DFT results

Within r²SCAN, yttrium diffusion by exchange with a vacancy in ScAl (Pm-3m) (replacing scandium, with a scandium-site vacancy as its partner) is found to have a q_Bader(Y) at the transition state of 1.25 e, a magnetic moment of Y at the transition state of 0 Bohr magnetons, a relaxation volume at the saddle point of 7.6 Å^3, a d_min(Y-Al) at the TS of 2.94 angstrom and a d_min(Y-Sc) at the TS of 3.23 angstrom. Within r²SCAN, the yttrium–hydrogen complex (Y_Al–H_i) in AlN (charge +1, atom: Y with 5 N at 2.15 to 2.88 Å, part of the defect) is found to have a ground-state q_Bader(Y) of 1.98 e. Within r²SCAN, Y on Ta's site in amorphous Ni50Ta50 (mean over sites) (remark: a learned potential made the glass) is found to have a Bader charge on the Y atom of 1.30 e, a Bader volume of Y of 13.2 Å^3, a magnetic moment per Y atom of 0 Bohr magnetons and a d_min(Y–X), X = any neighbouring atom of 2.59 angstrom. an added Y atom in a-Ta4N (inserted into the largest voids, then relaxed, average over sites) was studied in r²SCAN (remark: a learned potential made the glass), where its net Bader charge on Y at the saddle point of the lowest-barrier jump equals 1.19 e, its Bader volume of Y at the saddle point of the lowest-barrier hop equals 14.5 Å^3, its magnetic moment of Y at the easiest hop's saddle equals 0 Bohr magnetons and its minimum Y–neighbour separation at the saddle point of the most facile hop equals 2.37 angstrom. Within r²SCAN, an added Y atom in a-W4N (inserted into the largest voids, then relaxed, average over sites) (remark: a learned potential made the glass) is found to have a net Bader charge on Y at the saddle point of the lowest-barrier jump of 1.57 e, a Bader volume of Y at the saddle point of the lowest-barrier hop of 13.2 Å^3, a magnetic moment of Y at the easiest hop's saddle of 0 Bohr magnetons and a minimum Y–neighbour separation at the saddle point of the most facile hop of 2.32 angstrom. Within r²SCAN, yttrium diffusion by exchange with a vacancy in W (Im-3m) (replacing tungsten, with a tungsten-site vacancy as its partner) is found to have a QTAIM charge of Y in the ground-state configuration of 1.36 e, an Y magnetic moment in the lowest-energy configuration of 0 Bohr magnetons, a ΔV_rel (ground state) of 2.2 Å^3 and a nearest yttrium-tungsten separation in the lowest-energy state of 2.77 angstrom. Yttrium diffusion by exchange with a vacancy in Mo3Al (Pm-3n) (replacing molybdenum, with a molybdenum-site vacancy as its partner) was studied in r²SCAN, where its QTAIM charge of Y in the ground-state configuration equals 1.41 e, its Y magnetic moment in the lowest-energy configuration equals 0 Bohr magnetons, its ΔV_rel (ground state) equals 4.2 Å^3, its nearest yttrium-aluminum separation in the lowest-energy state equals 2.72 angstrom and its nearest yttrium-molybdenum separation in the lowest-energy state equals 2.93 angstrom. Within r²SCAN, yttrium diffusion by exchange with a vacancy in TaB2 (P6/mmm) (replacing tantalum, with a tantalum-site vacancy as its partner) is found to have a QTAIM charge of Y in the ground-state configuration of 1.50 e, an Y magnetic moment in the lowest-energy configuration of 0 Bohr magnetons, a ΔV_rel (ground state) of 1.9 Å^3, a nearest yttrium-boron separation in the lowest-energy state of 2.48 angstrom and a nearest yttrium-tantalum separation in the lowest-energy state of 3.11 angstrom. Within r²SCAN, the aluminum–yttrium complex (AlZr–YHf) in HfZrO4 (Pc) (polar orthorhombic phase, Hf and Zr in alternate (001) planes, charge 0, atom: Y with 8 O at 2.18 to 3.01 Å, part of the defect) is found to have a ground-state q_Bader(Y) of 2.25 e.